r2SCAN+rVV10 and r2SCAN predicts that KAsSe2 (space group Cc) (remark: signs depend on the cell's orientation) has a piezoelectric matrix element d31 (strain-charge form) of -2.2 pC/N, a piezoelectric matrix element d32 (strain-charge form) of 8.2 pC/N, a piezoelectric matrix element d33 (strain-charge form) of 4.0 pC/N and a piezoelectric matrix element d35 (strain-charge form) of -12.1 pC/N.